DFT results

harmonic transition-state theory on rev-vdW-DF2 run on bond scission of adsorbed MoCl₃ that gives MoCl₂* and Cl* on molybdenum (321) (remark: this method missed its lab check on barriers; no saddle, as the path falls straight to the products; a reactant or product has no intact minimum; further bonds break past the saddle) finished: log10 of the backward rate constant in site⁻¹ s⁻¹ at 300 °C and unit coverages = 4.3